compound & symmetry & system & functional & remark & result & experimental value \\
\hline
ordered Ta$_{1.5}$Nb$_{0.5}$CN & P$\bar{6}$m2 & (11$\bar{2}$0)-oriented surface, 4.5 Å slab & r2SCAN meta-GGA & - & work function Φ 4.15 eV & - \\
PbCd$_{3}$Se$_{2}$S$_{2}$ & Cm & - & DFT (PBEsol) & - & cell volume per atom 27.0 Å3/atom & - \\
AlB2-type scandium diboride & - & scandium-site tungsten, sublattice concentration 1/8 & r2SCAN meta-GGA & - & electronic DOS in a window of about ±0.4 eV centered on the Fermi energy 0.208 states/eV per atom & - \\
rhombohedral BiFeO3 & R3c & - & PBEsol+U & - & largest single-site spin moment (m$_{max}$) 4.176 Bohr magnetons & ordered moment 3.8 μB (for Fe, approximate) \\
Ba$_{3}$Mg$_{6}$CuAg$_{2}$In$_{3}$ & Fmm2 & - & DFT (PBEsol) & - & cell volume per atom 26.9 Å3/atom & - \\
Ag$_{2}$ZnIn$_{2}$S$_{5}$ & Cm & - & DFT (PBEsol) & - & ΔE$_{f}$ -0.49 eV atom⁻¹ & - \\
V2TiMoO8(001) surface & #71 & 9.8 Å thin film & DFT (PBEsol) & - & work function Φ 4.92 eV & - \\
CoAu$_{3}$Al$_{6}$ & P3m1 & gold-site cadmium (next to 7 Al), sublattice concentration 1/12 & r2SCAN meta-GGA & - & ΔE$_{sub}$ 2.09 eV & - \\
Pt$_{4}$Ag$_{5}$ & I4/mmm & (1 1 0)-oriented surface, 12.0 Å slab & r²SCAN+SOC & - & electronic DOS in a window of about ±0.2 eV centered on the Fermi energy 0.671 states/eV per atom & - \\
Cs$_{3}$Ag$_{2}$Cl$_{3}$I$_{2}$ & I4/mmm & - & HSE06 hybrid DFT & - & ΔE$_{f}$ -1.37 eV atom⁻¹ & - \\
Ti$_{2}$Ir$_{2}$In & P4/mbm & neutral indium-on-iridium antisite defect, 40-atom host supercell, chemical potentials taken from the elemental phases & PET-OMat-S (machine-learned potential) & - & E$_{f}$ 1.60 eV & - \\
Ta$_{2}$NbC$_{3}$ & Cmcm & (0 0 1)-oriented surface, 6.7 Å slab & DFT (PBEsol) & - & work function Φ 3.58 eV & - \\
ordered GeS$_{0.25}$Se$_{0.75}$ & P2$_{1}$/m & 2D slab, 2 layers thick & r²SCAN+rVV10 & - & cleavage energy E$_{cl}$ 0.47 J/m² & - \\
HfTiSe4 & Imma & - & r2SCAN meta-GGA & - & lattice parameter a 7.335 angstrom; unit cell dimension b 7.570 angstrom; cell parameter along the c axis 10.52 angstrom & - \\
AgCd$_{2}$AlSe$_{4}$ & I$\bar{4}$2m & neutral krypton interstitial, 32-atom host supercell, chemical potentials taken from the elemental phases & r²SCAN+rVV10 & - & E$_{f}$ 2.72 eV & - \\
ordered Al$_{0.25}$Ga$_{0.75}$Te$_{0.25}$S$_{0.5}$Se$_{0.25}$ & Cm & - & HSE06+D3(BJ) & doubtful: it includes the strain energy of another functional's geometry & enthalpy of mixing ΔH$_{mix}$ from the P3m1 end members AlGa$_{3}$Te$_{3}$Se and AlGa$_{3}$S$_{3}$Se 18.13 meV/atom & - \\
Cu3Au-type TiIr$_{3}$ & - & titanium-site lanthanum, sublattice concentration 1/8 & optB88-vdW & - & electronic DOS in a window of about ±0.4 eV centered on the Fermi energy 0.777 states/eV per atom & - \\
NbPdGe & P$\bar{6}$2m & neutral niobium-on-palladium antisite defect, 27-atom host supercell, chemical potentials taken from the elemental phases & optB88-vdW & doubtful: it includes the strain energy of another functional's geometry & E$_{f}$ 0.11 eV & - \\
Mg$_{2}$Pb$_{3}$S$_{3}$Se$_{2}$ & R3m & (11$\bar{2}$0)-oriented surface, 4.0 Å slab & TASK & - & electron affinity 1.87 eV & - \\
HfZrSn2S8 & P2/m & neutral Cu interstitial, 24-atom cell, from the pure elements & PET-OMat-S+D3(BJ) (machine-learned potential) & - & E$_{f}$ -0.38 eV & - \\
CuIrPt$_{2}$Ni$_{4}$Al$_{8}$ & C2/m & - & r2SCAN meta-GGA & - & D$_{calc}$ 8.852 g/cc; nearest-neighbor distance averaged over all atoms 2.516 angstrom; lattice parameter a 13.87 angstrom; unit cell dimension b 4.174 angstrom; cell parameter along the c axis 7.220 angstrom; interaxial angle β in the conventional cell 100.0 deg & - \\
In$_{5}$Ga$_{2}$P$_{4}$As$_{3}$ & Cm & phosphorus-site oxygen (site 3 of 4), sublattice concentration 1/12 & mBEEF & doubtful: it includes the strain energy of another functional's geometry & ΔE$_{sub}$ -0.77 eV & - \\
CdIn4Sb4S & R3m & (11-20) surface, 6.8 Å film & HSE06 hybrid DFT & - & VBM depth below vacuum 5.09 eV & - \\
Ni$_{5}$Al & Pmmn & - & PBEsol+DMFT & - & largest persistent d-electron local moment in the paramagnet 0.200 Bohr magnetons; max. instantaneous d moment 1.017 Bohr magnetons; quasiparticle mass enhancement 1.822 & - \\
RuCoCu$_{2}$Al$_{6}$ & P3m1 & (11$\bar{2}$0)-oriented surface, 8.2 Å slab & BLYP & - & electronic DOS in a window of about ±0.2 eV centered on the Fermi energy 0.480 states/eV per atom & - \\
Zr$_{4}$NiP & P4/mcc & (1 0 1)-oriented surface, 6.1 Å slab & r2SCAN meta-GGA & - & surface energy per unit area 1.81 J/m² & - \\
Sc$_{4}$Zr & C2/m & scandium-site hafnium, sublattice concentration 1/24 & HSE06 hybrid DFT & - & electronic DOS in a window of about ±0.4 eV centered on the Fermi energy 1.087 states/eV per atom & - \\
RuAl$_{2}$ & Fddd & aluminum-site oxygen, sublattice concentration 1/16 & HSE06 hybrid DFT & doubtful: it includes the strain energy of another functional's geometry & ΔE$_{sub}$ 2.48 eV & - \\
MnPd$_{5}$Bi & P4/mmm & - & DFT (PBEsol) & - & lattice parameter a 3.913 angstrom; cell parameter along the c axis 7.663 angstrom & - \\
Ca$_{3}$Zn$_{2}$Ge$_{4}$ & C2/m & (0 1 0)-oriented surface, 4.2 Å slab & optB88-vdW & - & work function Φ 3.43 eV & - \\
BaCa$_{2}$Ti$_{2}$H$_{14}$ & I4/mmm & neutral titanium vacancy defect, 38-atom host supercell, chemical potentials taken from the elemental phases & HSE06 hybrid DFT & - & E$_{f}$ 5.33 eV & - \\
Sc2SnN & R-3m & (11-20) surface, 4.9 Å film & DFT (PBEsol) & - & surface energy per unit area 1.65 J/m² & - \\